P4/nmm ZrS(001) on P2₁/c NdS₂(100) | r2SCAN+rVV10 with HSE06 band edges (remark: this method failed a lab check: a barrier's change between two metals on one substrate; 4f levels left out) | electron barrier height -0.452 eV | hole barrier height 1.47 eV
amorphous Al0.7P0.3O1.8 on GaN | r2SCAN with hybrid band edges (remark: a learned potential made the glass; this method failed a lab check: barrier for electrons) | ΔE_c (barrier for electrons) 3.32 eV
Fm-3m Al(100) on Cmcm InBr(111), coincidence cell 4 | r2SCAN+rVV10 with HSE06 band edges (remark: this method failed a lab check: a barrier's change between two metals on one substrate) | electron barrier height 0.931 eV | hole barrier height 0.375 eV
GaN covered by a-Ta₀.₆Hf₀.₄O₂.₃ | r2SCAN with hybrid band edges (remark: a learned potential made the glass; this method failed a lab check: barrier for electrons) | ΔE_c (barrier for electrons) 1.56 eV
Pnma NiGe(101) on P2/c GdTaO₄(010) | r2SCAN+rVV10 with HSE06 band edges (remark: this method failed a lab check: a barrier's change between two metals on one substrate; 4f levels left out) | electron barrier height 1.05 eV | hole barrier height 4.55 eV
Cu(111) on TiO2(001) (anatase structure) | r2SCAN+rVV10 with HSE06 band edges | electron barrier height 0.167 eV
I4/mmm Pt₂Si(101) on P-3m1 HfS₂(0001) | r2SCAN+rVV10 with HSE06 band edges (remark: this method failed a lab check: a barrier's change between two metals on one substrate) | electron barrier height 0.303 eV | hole barrier height 1.54 eV
I41/amd Sn(110) on R-3m KPrTe2(0001) | r2SCAN+rVV10 with HSE06 band edges (remark: this method failed a lab check: a barrier's change between two metals on one substrate; 4f levels left out) | electron barrier height 1.74 eV | hole barrier height -0.140 eV
P42/mnm V8N(100) on Fm-3m GeTe(100) | r2SCAN+rVV10 with HSE06 band edges (remark: this method failed a lab check: a barrier's change between two metals on one substrate) | electron barrier height 0.442 eV | hole barrier height -0.161 eV
RuO₂(110)/single-layer WS₂ junction | r2SCAN+rVV10 with HSE06 band edges (remark: this method failed a lab check: a barrier's change between two contacts, against spectra) | electron barrier height 1.49 eV | hole barrier height 0.572 eV
Pt(111) on LiYF4(112) (scheelite structure) | r2SCAN+rVV10 with HSE06 band edges | electron barrier height 5.24 eV
P6₃/mmc PtSn(10-11) on P-4m2 InGaSb₂(001) [zincblende (100)] | r2SCAN+rVV10 with HSE06 band edges (remark: this method failed a lab check: a barrier's change between two metals on one substrate) | electron barrier height -0.00786 eV | hole barrier height 0.120 eV
Fm-3m Al(110) on P21/m Zn3Mo2O9(001) | r2SCAN+rVV10 with HSE06 band edges (remark: this method failed a lab check: a barrier's change between two metals on one substrate) | electron barrier height 0.759 eV | hole barrier height 3.65 eV
Pm-3m YAg(100) on Cmc2₁ Gd₃GaO₆(110) | r2SCAN+rVV10 with HSE06 band edges (remark: this method failed a lab check: a barrier's change between two metals on one substrate; 4f levels left out) | electron barrier height 1.12 eV | hole barrier height 4.21 eV
I4₁md TaAs(101) on P6₃mc BeO(11-20) | r2SCAN+rVV10 with HSE06 band edges (remark: this method failed a lab check: a barrier's change between two metals on one substrate) | electron barrier height 4.99 eV | hole barrier height 4.61 eV
Pm-3n Nb3Te(100) on I-42d MgGeP2(001) | r2SCAN+rVV10 with HSE06 band edges (remark: this method failed a lab check: a barrier's change between two metals on one substrate) | electron barrier height 0.711 eV | hole barrier height 1.37 eV
Fm-3m Ca(100) on P4/mmm Ca3BN3(110) | r2SCAN+rVV10 with HSE06 band edges (remark: this method failed a lab check: a barrier's change between two metals on one substrate) | electron barrier height -0.166 eV | hole barrier height 1.46 eV
P2₁3 PtAl(110) on Pnma SrZrO₃(001) | r2SCAN+rVV10 with HSE06 band edges (remark: this method failed a lab check: a barrier's change between two metals on one substrate) | electron barrier height 0.915 eV | hole barrier height 4.39 eV
P2₁/m Pt₆Si₅(001) on F-43m BeS(111)B | r2SCAN+rVV10 with HSE06 band edges (remark: this method failed a lab check: a barrier's change between two metals on one substrate) | electron barrier height 1.63 eV | hole barrier height 2.45 eV
P4/mmm TiAl(110) on Pmc2₁ InGaN₂(100) [wurtzite (11-20)] | r2SCAN+rVV10 with HSE06 band edges (remark: this method failed a lab check: a barrier's change between two metals on one substrate) | electron barrier height -0.340 eV | hole barrier height 1.93 eV
Pm-3m NiAl(111) on Cccm SrGa2Te4(010) | r2SCAN+rVV10 with HSE06 band edges (remark: this method failed a lab check: a barrier's change between two metals on one substrate) | electron barrier height -0.0332 eV | hole barrier height 0.880 eV
I-4 Ni₃P(110) on Fm-3m RaF₂(110) | r2SCAN+rVV10 with HSE06 band edges (remark: this method failed a lab check: a barrier's change between two metals on one substrate) | electron barrier height 2.80 eV | hole barrier height 5.00 eV
Fm-3m Al(111) on P-3m1 SrMg2As2(0001), fit 2 | r2SCAN+rVV10 with HSE06 band edges (remark: this method failed a lab check: a barrier's change between two metals on one substrate) | electron barrier height 1.20 eV | hole barrier height 0.660 eV
I4/mmm VNi3(112) on P-3m1 HfS2(0001) | r2SCAN+rVV10 with HSE06 band edges (remark: this method failed a lab check: a barrier's change between two metals on one substrate) | electron barrier height 0.222 eV | hole barrier height 1.62 eV